Calculated properties

* P diffusion along the coincidence interface of Cu(111) with β-Si3N4(0001), matched at 9:1 surface cells, rotated by 0°, Si3N4 strained by -0.3% and -0.3%: r2SCAN (remark: this method missed its lab check; an idealized interface; may depend on the cell's width) P interstitial(cy) migration barrier along [-101] 1.39 eV, P interstitial(cy) migration barrier along [1-21] 1.39 eV